low-density a-InGaZnO₄ (ρ = 5.53 g/cm³), Ga atom (neighbours O at 1.80, 1.82 and 1.95 Å; H at 1.59 Å; nearest metal Zn at 3.00 Å; 1.59 Å from the defect) at an O vacancy holding one H (charge -1; as H on metal; the missing O was bonded to 1 Ga and 2 Zn; nearest metals Ga at 1.8 Å, Zn at 2.1 Å, Zn at 2.6 Å, In at 2.9 Å and Ga at 3.1 Å) / LAK on r2SCAN geometries (remark: such values missed their lab check; a learned potential made the glass; the structure isn't a minimum in HSE06; it may ionize in a larger cell; metals trap two of the electrons, and in HSE06 such forms are almost never as stable as charge +1; includes a lasting rearrangement of the glass) / quadrupole coupling C_Q of ⁷¹Ga 17.6 MHz / field-gradient asymmetry η 0.28
α-cristobalite SiO₂(101) with 4.9 F atoms per nm², ligand transfer F* + Hacac → acac* + HF, which hands acac to a top Si atom (originally bonded to 3 O and 1 F), 1.63 nm² supercell / HSE06-D3(BJ)//r2SCAN+rVV10 (remark: not checked against measurements; the product has a lower form) / reaction energy (from the separated reactants to the separated products) 0.75 eV / desorption energy of the gaseous product 0.44 eV
monoclinic HfO₂ [P2₁/c], In-for-Hf substitution (In_{Hf}), defect charge -1, conc. 1E20 cm-3, w/o free-carrier scattering, directional avg. / PBEsol (partly with r2SCAN force constants) + T-matrix and Boltzmann transport (remark: the same calculation in r2SCAN missed its lab check on dopants that give free carriers; the host's anharmonic force constants fit less well than usual) / lattice thermal conductivity at 300 K (with only the defect's mass change) 12.8 W/(m K)
adsorbate-free Ru (0001) facet, C atom (in C6H18HfN3; bonded to 3 H and N; C-N 1.45 Å; one of 5 alike) of the adsorbed product of the step Hf(NMe2)4 → Hf(NMe2)3* + NMe2*, surface concentration Γ = 0.99 nm⁻² / RPBE ΔSCF on r2SCAN+rVV10 geometries (remark: not checked against measurements; the product may have lower forms; the hole is probably overscreened in this small cell; a charge-transfer final state, so the main line may lie higher) / core-level C 1s binding-energy shift (relative to C bonded to 3 H and N in gaseous Hf(NMe2)4, after adding the adsorbate-free surface's work function) 0.29 eV
wurtzite ZnO [P63mc], Al on Zn's site, in the growth that favours it most, with chemical potentials relative to the elements of -3.57 eV for Al and 0 eV for Zn / r2SCAN with HSE06 band edges (remark: not checked against measurements) / formation energy with Fermi level at valence band top (charge +1) -2.30 eV / formation energy with Fermi level in mid gap -1.03 eV